| crystal | method | remark | valence offset (film less substrate) [eV] | conduction offset (film less substrate) [eV] |
|---|---|---|---|---|
| SiC(110) (F$\bar{4}$3m)/c-BN(110) | r2SCAN+rVV10 with HSE06 band edges | - | 1.05 | -2.52 |
| I41/amd CaCrO4(101) on C2/m Ga2O3(100) | r2SCAN+rVV10 with HSE06 band edges | - | 0.165 | -0.443 |
| P-4m2 Si3Ge(112) [diamond structure (110)] on Pna21 ZnGeN2(010) | r2SCAN+rVV10 with HSE06 band edges | - | 1.96 | -0.481 |
| Cm B4C(010) on R-3 Zn2SiO4(11-20) | r2SCAN+rVV10 with HSE06 band edges | - | 1.94 | 0.871 |
| La$_{2}$Hf$_{2}$O$_{7}$(110)/InGaSb$_{2}$(100) [zincblende (110)] | r2SCAN+rVV10 with HSE06 band edges | - | -3.38 | 2.41 |
| c-BN(110)/Tm$_{2}$O$_{2}$S(0001) | r2SCAN+rVV10 with HSE06 band edges | 4f levels left out | -0.739 | 0.921 |
| LiNbO$_{2}$(0001)/Ta$_{3}$N$_{5}$(001) | r2SCAN+rVV10 with HSE06 band edges | - | 1.15 | 1.28 |
| P63/mmc MoTe2(0001) on P4/nmm LiOH(001) | r2SCAN+rVV10 with HSE06 band edges | - | 1.26 | -3.71 |
| Al$_{5}$C$_{3}$N(0001)/Ge(110), fit 3 | r2SCAN+rVV10 with HSE06 band edges | - | -0.836 | 0.794 |
| rhombohedral InSe(0001)/SrMg$_{2}$Sb$_{2}$(0001) | r2SCAN+rVV10 with HSE06 band edges | - | -1.35 | -1.52 |
| cubic HfO$_{2}$(111)/InSb(111)A | r2SCAN+rVV10 with HSE06 band edges | - | -4.16 | 1.18 |
| AlSb(110)/MgGeAs$_{2}$(100) | r2SCAN+rVV10 with HSE06 band edges | - | 0.218 | 0.259 |
| cubic CsPbBr$_{3}$(110)/Cu$_{2}$O(110) | r2SCAN+rVV10 with HSE06 band edges | - | 0.627 | -0.303 |
| In$_{4}$Sn$_{3}$O$_{12}$(01$\bar{1}$)/TiO$_{2}$(110) (P4$_{2}$/mnm) | r2SCAN+rVV10 with HSE06 band edges | - | -0.269 | -0.864 |
| GaS(0001)/V$_{2}$O$_{5}$(001) | r2SCAN+rVV10 with HSE06 band edges | - | 2.33 | 1.78 |
| La$_{3}$TaO$_{7}$(110)/BeTe(111)B, fit 2 | r2SCAN+rVV10 with HSE06 band edges | - | -2.64 | -0.0916 |
| Ca$_{2}$Ge(011)/CuGaS$_{2}$(110) | r2SCAN+rVV10 with HSE06 band edges | - | 1.65 | 0.160 |
| Al$_{4}$C$_{3}$(0001)/GeS(100) | r2SCAN+rVV10 with HSE06 band edges | - | 0.139 | 0.593 |
| Nb$_{2}$O$_{5}$(001)/hexagonal MoTe$_{2}$(0001) | r2SCAN+rVV10 with HSE06 band edges | - | -3.68 | -0.782 |
| trigonal Si$_{3}$N$_{4}$(10$\bar{1}$0)/RbLaO$_{2}$(10$\bar{1}$4) | r2SCAN+rVV10 with HSE06 band edges | - | 0.578 | 1.98 |
| Fdd2 PdF4(010) on Cmc21 Si2N2O(110) | r2SCAN+rVV10 with HSE06 band edges | - | -1.14 | -4.83 |
| Si$_{2}$N$_{2}$O(110)/tetragonal ZrO$_{2}$(100), fit 2 | r2SCAN+rVV10 with HSE06 band edges | - | 1.14 | 2.10 |
| ZnSe(110)/HgF$_{2}$(110) | r2SCAN+rVV10 with HSE06 band edges | - | 2.26 | 2.11 |
| AlGaN$_{2}$(100) [wurtzite (11-20)]/Fe$_{2}$O$_{3}$(01$\bar{1}$2) | r2SCAN+rVV10 with HSE06 band edges | - | 0.154 | 1.10 |
| CaS(100)/Si(100) | r2SCAN+rVV10 with HSE06 band edges | - | -1.85 | 0.433 |
| ZnPtF$_{6}$(01$\bar{1}$2)/Si(110) | r2SCAN+rVV10 with HSE06 band edges | - | -2.79 | 0.359 |
| SrTa$_{4}$O$_{11}$(10$\bar{1}$2)/TiS$_{3}$(001) | r2SCAN+rVV10 with HSE06 band edges | - | -0.964 | 2.86 |
| Fm-3m NiO(100) on P-43n Ag3PO4(110) | r2SCAN+rVV10 with HSE06 band edges | - | 0.0218 | 2.88 |
| P-1 Mg2V2O7(001) on Fm-3m LiI(110) | r2SCAN+rVV10 with HSE06 band edges | - | -2.87 | -3.61 |
| hexagonal BN(0001)/monoclinic HfO$_{2}$(10$\bar{1}$) | r2SCAN+rVV10 with HSE06 band edges | - | 1.19 | 1.04 |
| BAs(110)/rhombohedral CuAlO$_{2}$(01$\bar{1}$2) | r2SCAN+rVV10 with HSE06 band edges | - | 1.11 | -0.629 |
| Pm-3m RbHgF3(100) on Cmcm CsCuO(100) | r2SCAN+rVV10 with HSE06 band edges | - | -1.93 | -1.90 |